Calculated properties

| Crystal | Space group | System | Functional | Remark | Calculated decrease in band gap [eV] | VBM shift relative to the perfect crystal [eV] | Conduction band minimum relative to that of the pristine bulk [eV] |
|---|---|---|---|---|---|---|---|
| AlN | F-43m | intrinsic stacking fault on (111), repeated every 50 Å | r²SCAN | not checked against measurements | 0.169 | 0.143 | -0.026 |